{"compound": "monolayer MoSe2 on a polar monolayer of CuBiP2Se6", "system": "2×2 on 1×1 cells, the polar layer strained to fit, as the polar layer's dipole switches from away from MoSe2 to toward it", "method": "HSE06 on r²SCAN+rVV10 geometries", "remark": "not checked against measurements", "change in ΔE_C (E_C of MoSe2 minus E_C of the polar layer) [eV]": -0.351, "change in the interlayer electrostatic potential offset (mean over MoSe2 atoms minus mean over polar-layer atoms) [V]": 0.302}
{"compound": "AlMe3 adsorbed on bare β-Si3N4(0001)", "system": "coverage 0.67 per nm², intact", "method": "r²SCAN+rVV10", "remark": "the surface is metastable, as it has a lower form; at best metastable, as a reacted form is lower in r2SCAN+rVV10", "net Bader charge of the adsorbate [e]": 0.11, "adsorbate-induced shift of the vacuum level [eV]": -1.10}
{"compound": "the reactant complex of the gas-phase oxidative addition W(CO)5 + HCl → WHCl(CO)5", "system": "singlet", "method": "ωB97M-V//ωB97X-D3(BJ)", "remark": "not checked against measurements", "enthalpy relative to the separated reactants at 298 K [kJ mol⁻¹]": -61.7}
{"compound": "Mo(NH)Cl2_ads + H_ads → Mo(NH)Cl_ads + HCl_ads on Mo2N(001) (β phase, Mo/N-terminated)", "method": "harmonic transition-state theory on r²SCAN+rVV10//rev-vdW-DF2", "remark": "the same calculation in rev-vdW-DF2 missed its lab check on barriers; the saddle is only one stage's, and another may be higher; DFT didn't follow the whole path", "lg(k_f/s⁻¹) at 200 °C, site-normalised, unit coverages": -14.6, "lg(k_f/s⁻¹) at 300 °C, site-normalised, unit coverages": -9.8, "lg(k_f/s⁻¹) at 400 °C, site-normalised, unit coverages": -6.4, "log10 of the reverse rate constant in s⁻¹ at 300 °C, per site at unit coverages": 4.9}
{"compound": "aqueous reaction HF + H2F2O2Si2 (SMILES F[Si]1(F)O[SiH2]O1) → SiF3(OSiH2OH)", "system": "undissociated molecules at 1 mol/L in pure water, no explicit solvent", "method": "LC-ωPBE-D3(BJ)/SMD//B3LYP-D4", "remark": "checked against only a few measurements; the continuum hydrates HF too weakly", "change in Gibbs energy on reaction at 25 °C [kJ mol⁻¹]": -125.0}
{"compound": "3C-SiC", "space_group": "F-43m", "system": "Cr on Si's site", "method": "r²SCAN with HSE06 band edges", "remark": "this method missed its lab check", "lowest value of q among the stable charge states [e]": 0.00}
{"compound": "InGaZnO4", "space_group": "P2/m, #10", "system": "S_O, Ga and Zn ordered in rows, charge +1, spin 1/2, on the O site with 2 Ga and 2 Zn at a mean 2.03 Å, about Cs symmetry, nucleus: In with 6 O at 2.14 to 2.24 Å, 4.64 Å from the atom with the most spin, mean of 2 alike", "method": "PBEsol on HSE06 geometries", "remark": "this charge is never the stable one", "¹¹⁵In nuclear quadrupole coupling constant [MHz]": 195, "Voronoi atomic spin population ρ [electrons]": 0.000}
{"compound": "aqueous conversion of [TaO(C3H7NO2)(OH)3(H2O)] (distorted octahedral, singlet, ligand bound by 1 carboxyl O, protonated at amine N) to [TaO(C3H6NO2)(OH)2(H2O)] (octahedral, singlet, ligand bound by 1 amine N and 1 carboxyl O)", "system": "balanced by liquid water; ligand, in any protonation state: L-alaninate", "method": "ωB97M-V/SMD//B3LYP-D4 with no outer waters", "remark": "not checked against measurements", "standard Gibbs free energy change at 25 °C [kJ mol⁻¹]": -15.2}